Computed values

At the rev-vdW-DF2 level, Ru(C2H5)(CO)2 adsorbed on the Ru(10-15) surface shows a net charge of the adsorbed species by Bader analysis of -0.85 e, a ΔΦ upon adsorption (1 adsorbate per 1.35 nm²) of -0.04 eV and a highest harmonic vibrational frequency of the adsorbate of 2956 cm-1.